Relaxed structures from a DFT study of the etch step (*N)3Si(NH2) + HF(g) + NH3(g) → (*N)3SiF + NH3(g) + NH3(g) (HF replacing NH2, with NH3 as the proton's relay) on β-Si3N4(10-10) with 4.5 NH2 and 4.5 NH per nm²

They can include metastable forms, forms that only their symmetry keeps from distorting, and reference structures, such as a clean host or a free molecule. Many lattices were held, and may come from another functional. Learned potentials proposed many of the starting structures, and made any amorphous part.

A slab (1 F, 34 H, 55 N and 36 Si atoms), relaxed in r2SCAN+rVV10 with the first 48 atoms held:
126
Lattice="11.5584 0 0 -1.5723 11.451 0 0 0 25" pbc="T T F"
H 10.957 0.417 6
H 8.768 2.325 6
H 6.58 4.234 6
H 4.391 6.142 6
H 2.203 8.051 6
H 0.014 9.96 6
H 4.838 0.961 7.159
H 2.649 2.869 7.159
H 0.461 4.778 7.159
H 9.831 6.686 7.159
H 7.642 8.595 7.159
H 5.454 10.504 7.159
Si 10.872 0.317 7.477
Si 8.683 2.225 7.477
Si 6.495 4.134 7.477
Si 4.306 6.042 7.477
Si 2.118 7.951 7.477
Si -0.071 9.859 7.477
N 5.232 0.477 7.955
N 9.247 0.663 7.975
N 3.044 2.386 7.955
N 7.058 2.571 7.975
N 0.855 4.294 7.955
N 4.87 4.48 7.975
N 10.225 6.203 7.955
N 2.681 6.388 7.975
N 8.037 8.111 7.955
N 0.493 8.297 7.975
N 5.848 10.02 7.955
N 9.863 10.205 7.975
N 0.355 1.511 8.179
N 9.725 3.42 8.179
N 7.536 5.328 8.179
N 5.348 7.237 8.179
N 3.159 9.145 8.179
N 0.971 11.054 8.179
Si 1.998 1.187 8.629
Si -0.191 3.095 8.629
Si 9.18 5.003 8.629
Si 6.991 6.912 8.629
Si 4.803 8.82 8.629
Si 2.614 10.729 8.629
Si 6.138 1.516 8.997
Si 3.95 3.425 8.997
Si 1.761 5.333 8.997
Si -0.427 7.242 8.997
Si 8.943 9.15 8.997
Si 6.754 11.059 8.997
N 7.25 0.587 9.947
N 5.06 2.504 9.948
N 7.872 10.138 9.949
N 2.876 4.416 9.952
N 0.691 6.333 9.955
N 10.063 8.239 9.954
N 2.116 1.293 10.346
N 4.926 8.918 10.346
N 2.723 10.817 10.341
N -0.079 3.187 10.357
N 9.295 5.09 10.358
N 7.114 7.007 10.359
Si 3.241 0.375 11.283
Si 1.043 2.268 11.3
Si 10.406 4.169 11.312
Si 8.223 6.076 11.314
Si 6.04 7.996 11.303
Si 3.864 9.913 11.286
Si 7.355 0.697 11.679
Si 5.172 2.609 11.68
Si 3 4.523 11.683
Si 0.804 6.432 11.687
Si 10.167 8.355 11.687
Si 7.987 10.268 11.677
N 9 0.39 12.15
N 6.807 2.274 12.145
N 4.638 4.193 12.163
N 2.441 6.095 12.17
N 0.248 8.012 12.198
N 9.62 9.933 12.168
N 0.134 1.231 12.348
N 4.128 1.413 12.304
N 1.942 3.327 12.311
N -0.237 5.224 12.32
N 9.152 7.127 12.295
N 2.935 8.849 12.293
N 6.957 9.053 12.276
N 0.737 10.77 12.289
N 4.749 10.949 12.303
N 9.498 3.136 12.375
N 7.32 5.035 12.374
N 5.125 6.962 12.355
Si 1.329 9.233 12.728
Si 10.067 1.559 12.833
Si 7.856 3.454 12.826
Si 5.68 5.397 12.846
Si 3.489 7.304 12.814
Si -0.87 11.118 12.822
H 0.183 4.728 13.099
H 4.35 0.991 13.212
H 2.23 2.888 13.18
H 9.429 6.737 13.186
H 6.77 9.045 13.269
H 4.368 11.041 13.252
N 10.042 1.297 14.544
N 7.599 3.237 14.523
N 3.278 7.282 14.541
N 1.401 9.334 14.528
N -0.821 10.937 14.549
N 5.469 5.342 14.567
F 3.111 11.21 14.63
H 2.151 10.126 14.69
H 7.156 2.385 14.837
H 1.31 0.249 14.946
H 3.559 6.386 14.933
H 1.736 8.453 14.933
H 0.487 9.672 14.883
H 9.805 11.023 14.944
H 9.139 1.385 14.987
H 5.935 4.524 14.955
H 5.858 6.156 15.033
H 3.837 7.995 15.005
H 10.727 1.822 15.077
H 3.573 1.096 15.25
H 3.291 2.703 15.16
H 8.236 3.608 15.213
N 2.872 1.823 15.453
H 2.802 1.882 16.465

A slab (1 F, 34 H, 55 N and 36 Si atoms), relaxed in r2SCAN+rVV10 with the first 48 atoms held:
126
Lattice="11.5584 0 0 -1.5723 11.451 0 0 0 25" pbc="T T F"
H 10.957 0.417 6
H 8.768 2.325 6
H 6.58 4.234 6
H 4.391 6.142 6
H 2.203 8.051 6
H 0.014 9.96 6
H 4.838 0.961 7.159
H 2.649 2.869 7.159
H 0.461 4.778 7.159
H 9.831 6.686 7.159
H 7.642 8.595 7.159
H 5.454 10.504 7.159
Si 10.872 0.317 7.477
Si 8.683 2.225 7.477
Si 6.495 4.134 7.477
Si 4.306 6.042 7.477
Si 2.118 7.951 7.477
Si -0.071 9.859 7.477
N 5.232 0.477 7.955
N 9.247 0.663 7.975
N 3.044 2.386 7.955
N 7.058 2.571 7.975
N 0.855 4.294 7.955
N 4.87 4.48 7.975
N 10.225 6.203 7.955
N 2.681 6.388 7.975
N 8.037 8.111 7.955
N 0.493 8.297 7.975
N 5.848 10.02 7.955
N 9.863 10.205 7.975
N 0.355 1.511 8.179
N 9.725 3.42 8.179
N 7.536 5.328 8.179
N 5.348 7.237 8.179
N 3.159 9.145 8.179
N 0.971 11.054 8.179
Si 1.998 1.187 8.629
Si -0.191 3.095 8.629
Si 9.18 5.003 8.629
Si 6.991 6.912 8.629
Si 4.803 8.82 8.629
Si 2.614 10.729 8.629
Si 6.138 1.516 8.997
Si 3.95 3.425 8.997
Si 1.761 5.333 8.997
Si -0.427 7.242 8.997
Si 8.943 9.15 8.997
Si 6.754 11.059 8.997
N 7.251 0.591 9.95
N 2.878 4.419 9.944
N 0.686 6.332 9.949
N 7.871 10.135 9.949
N 5.062 2.508 9.954
N 10.063 8.233 9.955
N 2.12 1.291 10.348
N 4.93 8.919 10.345
N 2.727 10.816 10.345
N -0.074 3.184 10.358
N 9.298 5.092 10.359
N 7.105 6.995 10.356
Si 3.246 0.376 11.286
Si 1.044 2.265 11.304
Si 10.41 4.168 11.313
Si 8.224 6.074 11.314
Si 6.04 7.991 11.301
Si 3.871 9.911 11.288
Si 7.356 0.705 11.682
Si 5.174 2.625 11.688
Si 2.999 4.527 11.67
Si 0.794 6.435 11.678
Si 10.17 8.359 11.686
Si 7.984 10.263 11.678
N 9.001 0.389 12.148
N 2.426 6.095 12.142
N 6.808 2.284 12.161
N 4.632 4.212 12.171
N 0.256 8.019 12.199
N 9.62 9.932 12.163
N 4.122 1.426 12.314
N 1.955 3.321 12.322
N -0.222 5.215 12.309
N 5.12 6.955 12.345
N 9.152 7.133 12.279
N 2.951 8.839 12.299
N 6.952 9.048 12.281
N 0.747 10.77 12.296
N 4.747 10.957 12.304
N 0.147 1.222 12.358
N 9.513 3.127 12.374
N 7.331 5.035 12.384
Si 1.344 9.233 12.731
Si 10.077 1.548 12.838
Si 7.878 3.453 12.836
Si 3.492 7.278 12.787
Si -0.865 11.103 12.834
Si 5.704 5.405 12.873
H 2.427 2.769 13.032
H 0.176 4.735 13.107
H 4.365 0.993 13.215
H 9.123 6.977 13.277
H 6.727 9.061 13.266
H 4.373 11.049 13.255
N 10.057 1.259 14.538
N 7.714 3.241 14.545
N 3.261 7.123 14.509
N 1.474 9.342 14.53
N -0.826 10.858 14.547
N 5.733 5.388 14.594
F 3.112 11.29 14.619
H 2.184 10.171 14.67
H 2.901 6.227 14.811
H 7.166 2.463 14.885
H 6.395 4.695 14.941
H 1.894 8.487 14.914
H 0.56 9.615 14.925
H 9.796 10.888 14.937
H 1.291 0.148 15.012
H 9.163 1.283 15.005
H 10.764 1.715 15.101
H 4.859 5.292 15.087
H 4.035 7.396 15.103
H 8.48 3.459 15.164
H 3.5 1.02 15.339
H 2.808 2.508 15.264
N 2.697 1.581 15.661
H 2.802 1.692 16.665

A slab (1 F, 34 H, 55 N and 36 Si atoms), relaxed in r2SCAN+rVV10 with the first 48 atoms held:
126
Lattice="11.5584 0 0 -1.5723 11.451 0 0 0 25" pbc="T T F"
H 10.957 0.417 6
H 8.768 2.325 6
H 6.58 4.234 6
H 4.391 6.142 6
H 2.203 8.051 6
H 0.014 9.96 6
H 4.838 0.961 7.159
H 2.649 2.869 7.159
H 0.461 4.778 7.159
H 9.831 6.686 7.159
H 7.642 8.595 7.159
H 5.454 10.504 7.159
Si 10.872 0.317 7.477
Si 8.683 2.225 7.477
Si 6.495 4.134 7.477
Si 4.306 6.042 7.477
Si 2.118 7.951 7.477
Si -0.071 9.859 7.477
N 5.232 0.477 7.955
N 9.247 0.663 7.975
N 3.044 2.386 7.955
N 7.058 2.571 7.975
N 0.855 4.294 7.955
N 4.87 4.48 7.975
N 10.225 6.203 7.955
N 2.681 6.388 7.975
N 8.037 8.111 7.955
N 0.493 8.297 7.975
N 5.848 10.02 7.955
N 9.863 10.205 7.975
N 0.355 1.511 8.179
N 9.725 3.42 8.179
N 7.536 5.328 8.179
N 5.348 7.237 8.179
N 3.159 9.145 8.179
N 0.971 11.054 8.179
Si 1.998 1.187 8.629
Si -0.191 3.095 8.629
Si 9.18 5.003 8.629
Si 6.991 6.912 8.629
Si 4.803 8.82 8.629
Si 2.614 10.729 8.629
Si 6.138 1.516 8.997
Si 3.95 3.425 8.997
Si 1.761 5.333 8.997
Si -0.427 7.242 8.997
Si 8.943 9.15 8.997
Si 6.754 11.059 8.997
N 2.874 4.414 9.946
N 0.688 6.333 9.949
N 7.87 10.136 9.948
N 7.251 0.591 9.953
N 5.065 2.51 9.95
N 10.063 8.237 9.953
N 2.121 1.29 10.345
N 2.726 10.807 10.345
N -0.069 3.187 10.355
N 9.3 5.091 10.357
N 7.112 7.003 10.359
N 4.927 8.916 10.351
Si 3.247 0.372 11.283
Si 1.053 2.267 11.305
Si 10.415 4.167 11.307
Si 8.232 6.08 11.311
Si 6.045 7.996 11.307
Si 3.869 9.911 11.296
Si 7.364 0.718 11.688
Si 5.18 2.62 11.683
Si 2.989 4.519 11.672
Si 0.796 6.438 11.677
Si 10.174 8.362 11.683
Si 7.988 10.273 11.675
N 9.008 0.396 12.148
N 2.431 6.096 12.144
N 6.815 2.299 12.165
N 4.626 4.208 12.161
N 0.257 8.02 12.19
N 9.624 9.937 12.159
N 0.148 1.223 12.347
N 4.142 1.415 12.289
N 1.943 3.329 12.313
N -0.238 5.229 12.318
N 9.158 7.134 12.291
N 2.958 8.846 12.329
N 6.96 9.055 12.277
N 0.752 10.769 12.3
N 4.751 10.964 12.304
N 9.52 3.128 12.366
N 7.334 5.042 12.375
N 5.133 6.958 12.37
Si 10.084 1.554 12.841
Si 7.895 3.461 12.848
Si 5.704 5.38 12.833
Si 3.492 7.278 12.799
Si 1.34 9.231 12.756
Si -0.859 11.112 12.818
H 0.197 4.72 13.08
H 4.301 1.038 13.224
H 2.207 2.956 13.228
H 9.407 6.764 13.198
H 6.826 9.002 13.277
H 4.415 11.045 13.262
N 3.24 7.102 14.514
N 1.421 9.325 14.539
N -0.844 10.901 14.543
N 10.06 1.302 14.551
N 7.855 3.208 14.558
N 5.663 5.152 14.557
H 2.126 10.273 14.713
F 2.846 11.3 14.744
H 3.987 3.104 14.823
H 2.833 6.239 14.846
H 1.855 8.484 14.925
H 0.497 9.539 14.932
H 9.788 11.072 14.928
H 1.357 0.121 14.984
H 9.157 1.544 14.951
H 6.938 3.359 14.965
H 4.794 5.422 14.997
H 10.779 1.815 15.052
H 8.536 3.743 15.086
H 6.421 5.607 15.053
H 3.593 1.567 15.153
N 3.223 2.524 15.165
H 3.9 7.485 15.177
H 3.105 2.771 16.144

A slab (1 F, 34 H, 55 N and 36 Si atoms), relaxed in r2SCAN+rVV10 with the first 48 atoms held:
126
Lattice="11.5584 0 0 -1.5723 11.451 0 0 0 25" pbc="T T F"
H 10.957 0.417 6
H 8.768 2.325 6
H 6.58 4.234 6
H 4.391 6.142 6
H 2.203 8.051 6
H 0.014 9.96 6
H 4.838 0.961 7.159
H 2.649 2.869 7.159
H 0.461 4.778 7.159
H 9.831 6.686 7.159
H 7.642 8.595 7.159
H 5.454 10.504 7.159
Si 10.872 0.317 7.477
Si 8.683 2.225 7.477
Si 6.495 4.134 7.477
Si 4.306 6.042 7.477
Si 2.118 7.951 7.477
Si -0.071 9.859 7.477
N 5.232 0.477 7.955
N 9.247 0.663 7.975
N 3.044 2.386 7.955
N 7.058 2.571 7.975
N 0.855 4.294 7.955
N 4.87 4.48 7.975
N 10.225 6.203 7.955
N 2.681 6.388 7.975
N 8.037 8.111 7.955
N 0.493 8.297 7.975
N 5.848 10.02 7.955
N 9.863 10.205 7.975
N 0.355 1.511 8.179
N 9.725 3.42 8.179
N 7.536 5.328 8.179
N 5.348 7.237 8.179
N 3.159 9.145 8.179
N 0.971 11.054 8.179
Si 1.998 1.187 8.629
Si -0.191 3.095 8.629
Si 9.18 5.003 8.629
Si 6.991 6.912 8.629
Si 4.803 8.82 8.629
Si 2.614 10.729 8.629
Si 6.138 1.516 8.997
Si 3.95 3.425 8.997
Si 1.761 5.333 8.997
Si -0.427 7.242 8.997
Si 8.943 9.15 8.997
Si 6.754 11.059 8.997
N 2.878 4.421 9.94
N 0.684 6.33 9.95
N 7.869 10.137 9.948
N 7.255 0.593 9.955
N 5.061 2.507 9.953
N 10.063 8.232 9.954
N 4.93 8.919 10.346
N 2.726 10.813 10.347
N 2.118 1.286 10.351
N -0.071 3.181 10.359
N 9.298 5.085 10.356
N 7.113 7.002 10.354
Si 3.245 0.372 11.289
Si 1.045 2.264 11.308
Si 10.408 4.161 11.31
Si 8.224 6.07 11.309
Si 6.041 7.987 11.299
Si 3.871 9.909 11.292
Si 7.357 0.715 11.691
Si 5.177 2.625 11.688
Si 2.991 4.528 11.666
Si 0.795 6.436 11.676
Si 10.168 8.35 11.684
Si 7.979 10.264 11.675
N 2.426 6.098 12.135
N 9.615 9.926 12.146
N 9.002 0.386 12.173
N 6.81 2.295 12.167
N 4.621 4.209 12.167
N 0.255 8.018 12.205
N 4.12 1.427 12.315
N 1.965 3.312 12.33
N -0.223 5.214 12.298
N 5.127 6.947 12.343
N 9.152 7.126 12.281
N 2.954 8.835 12.305
N 6.948 9.05 12.278
N 0.748 10.77 12.31
N 4.744 10.963 12.305
N 0.152 1.216 12.367
N 9.517 3.122 12.372
N 7.325 5.033 12.365
Si 1.347 9.23 12.743
Si 3.499 7.271 12.789
Si -0.873 11.088 12.826
Si 10.083 1.554 12.85
H 2.527 2.718 12.938
Si 7.887 3.465 12.858
Si 5.703 5.388 12.861
H 4.355 0.997 13.221
H 0.089 4.792 13.163
H 9.236 6.871 13.256
H 6.738 9.044 13.266
H 4.371 11.06 13.254
N 3.295 7.095 14.512
N 1.509 9.325 14.538
N -0.879 10.779 14.528
N 10.051 1.418 14.575
N 7.846 3.321 14.58
N 5.72 5.308 14.58
F 3.029 11.341 14.623
H 2.181 10.201 14.673
H 2.896 6.205 14.783
H 6.571 4.888 14.949
H 1.988 8.488 14.903
H 9.769 10.589 14.922
H 9.379 0.807 15.014
H 7.088 2.764 14.955
H 8.722 2.97 14.96
H 0.601 9.536 14.968
H 1.181 0.04 15.09
H 10.938 1.383 15.056
H 2.34 2.359 15.1
H 4.92 4.922 15.059
H 4.132 7.248 15.065
H 3.308 1.038 15.312
N 2.462 1.516 15.654
H 2.654 1.82 16.603

A slab (1 F, 34 H, 55 N and 36 Si atoms), relaxed in r2SCAN+rVV10 with the first 48 atoms held:
126
Lattice="11.5584 0 0 -1.5723 11.451 0 0 0 25" pbc="T T F"
H 10.957 0.417 6
H 8.768 2.325 6
H 6.58 4.234 6
H 4.391 6.142 6
H 2.203 8.051 6
H 0.014 9.96 6
H 4.838 0.961 7.159
H 2.649 2.869 7.159
H 0.461 4.778 7.159
H 9.831 6.686 7.159
H 7.642 8.595 7.159
H 5.454 10.504 7.159
Si 10.872 0.317 7.477
Si 8.683 2.225 7.477
Si 6.495 4.134 7.477
Si 4.306 6.042 7.477
Si 2.118 7.951 7.477
Si -0.071 9.859 7.477
N 5.232 0.477 7.955
N 9.247 0.663 7.975
N 3.044 2.386 7.955
N 7.058 2.571 7.975
N 0.855 4.294 7.955
N 4.87 4.48 7.975
N 10.225 6.203 7.955
N 2.681 6.388 7.975
N 8.037 8.111 7.955
N 0.493 8.297 7.975
N 5.848 10.02 7.955
N 9.863 10.205 7.975
N 0.355 1.511 8.179
N 9.725 3.42 8.179
N 7.536 5.328 8.179
N 5.348 7.237 8.179
N 3.159 9.145 8.179
N 0.971 11.054 8.179
Si 1.998 1.187 8.629
Si -0.191 3.095 8.629
Si 9.18 5.003 8.629
Si 6.991 6.912 8.629
Si 4.803 8.82 8.629
Si 2.614 10.729 8.629
Si 6.138 1.516 8.997
Si 3.95 3.425 8.997
Si 1.761 5.333 8.997
Si -0.427 7.242 8.997
Si 8.943 9.15 8.997
Si 6.754 11.059 8.997
N 5.061 2.507 9.944
N 10.059 8.233 9.944
N 7.866 10.136 9.949
N 7.247 0.59 9.954
N 2.876 4.421 9.953
N 0.691 6.327 9.954
N 4.908 8.898 10.343
N 2.732 10.824 10.348
N 2.118 1.274 10.356
N -0.072 3.177 10.358
N 9.303 5.088 10.355
N 7.138 7.023 10.354
Si 3.223 0.34 11.301
Si 1.033 2.243 11.307
Si 10.401 4.151 11.306
Si 8.227 6.074 11.308
Si 6.05 7.996 11.292
Si 3.851 9.899 11.287
Si 7.355 0.685 11.691
Si 5.166 2.603 11.669
Si 2.982 4.515 11.683
Si 0.787 6.433 11.685
Si 10.158 8.346 11.675
Si 7.966 10.253 11.686
N 9.608 9.92 12.132
N 8.99 0.376 12.182
N 6.791 2.261 12.156
N 4.613 4.17 12.164
N 2.424 6.088 12.198
N 0.229 8.002 12.169
N 4.117 1.403 12.324
N 9.488 3.113 12.348
N 1.941 3.305 12.319
N 7.308 5.016 12.332
N -0.24 5.208 12.316
N 5.126 6.918 12.292
N 9.153 7.11 12.315
N 2.917 8.836 12.287
N 6.927 9.05 12.295
N 0.748 10.743 12.342
N 4.725 10.944 12.318
N 0.134 1.198 12.351
Si 3.516 7.302 12.737
Si 7.856 3.446 12.814
Si 5.679 5.365 12.815
Si 1.31 9.179 12.818
Si -0.881 11.075 12.828
Si 10.072 1.55 12.856
H 4.585 0.874 13.054
H 2.375 2.801 13.085
H 0.171 4.721 13.104
H 9.619 6.596 13.056
H 6.538 9.166 13.234
H 4.928 10.533 13.239
H 7.933 7.608 14.331
N 7.734 3.205 14.522
N 5.474 5.325 14.533
N 3.613 7.375 14.527
N 1.334 8.962 14.539
N -0.927 10.81 14.537
N 10.082 1.375 14.572
F 5.18 9.306 14.611
H 4.306 8.254 14.681
H 6.902 2.747 14.864
H 5.42 4.405 14.946
H 4.085 6.523 14.876
H 2.699 7.571 14.944
H 0.415 9.146 14.936
H 9.712 11.002 14.927
H 9.235 1.752 14.991
H 10.878 1.821 15.015
H 6.186 5.893 15.016
H 1.993 9.586 15.001
H 8.001 3.957 15.145
H -0.25 11.354 15.062
N 7.44 7.502 15.218
H 6.713 8.224 15.216
H 8.101 7.752 15.947
